First-principles data

FeCa3N3 (Cmcm)
functional: vdW-DF-cx
remark: doubtful: it includes the strain energy of another functional's geometry
heat of formation: -1.13 eV per atom

PbCdO3 (R-3)
functional: DFT-PBEsol
heat of formation: -1.00 eV per atom